Calculated properties

When Ca₂MnI₆ [R-3] is calculated with optB88-vdW (remark: doubtful), the harmonic mean of the directional hole effective masses is 2.868 m0.

When substitutional Au on the Ga site in Cr₂GaC MAX phase (1 in every 8 substituted) is calculated with HISS, the average DOS within approximately ±0.4 eV of the Fermi level is 0.260 states/eV per atom, the spin polarisation near the Fermi level is -21.30 %, the net spin magnetization integrated over the cell is 37.51 Bohr magnetons and the largest local magnetic moment (spin contribution) is 2.530 Bohr magnetons.